DFT results

With r2SCAN, we obtain for tetragonal Fe₂B (I4/mcm) a least unscreened plasma energy over polarisations of 4.36 eV, a lowest plasmon of 23.42 eV and a width of hyperbolic range of 0.00 eV.
Calculations on MgPt5 (Cmmm) with r2SCAN yield a least unscreened plasma energy over polarisations of 3.82 eV and a lowest plasmon of 21.92 eV.
With r2SCAN, we obtain for NbWB (Cmcm) a least unscreened plasma energy over polarisations of 4.40 eV.
With r2SCAN, we obtain for Ru₃Si (P4/mmm) a least unscreened plasma energy over polarisations of 4.90 eV, a lowest plasmon of 16.96 eV and a width of hyperbolic range of 0.00 eV.
Calculations on WAlB (Cmcm) with r2SCAN yield a least unscreened plasma energy over polarisations of 2.19 eV, a lowest plasmon of 22.29 eV and a width of hyperbolic range of 0.08 eV.
Calculations on PtAu₅ (C2/m) with r2SCAN yield a least unscreened plasma energy over polarisations of 6.64 eV.
With r2SCAN, we obtain for Ni₄B₃ (C2/c) a least unscreened plasma energy over polarisations of 2.76 eV, a lowest plasmon of 23.12 eV and a width of hyperbolic range of 0.00 eV.
Calculations on TaCoB₃ (Cmcm) with r2SCAN yield a least unscreened plasma energy over polarisations of 3.49 eV, a lowest plasmon of 23.44 eV and a width of hyperbolic range of 0.00 eV.
With r2SCAN, we obtain for Co5B2P (I4/mcm) a least unscreened plasma energy over polarisations of 2.89 eV, a lowest plasmon of 23.13 eV and a plasmonic quality −ε1/ε2 at 633 nm of 0.03.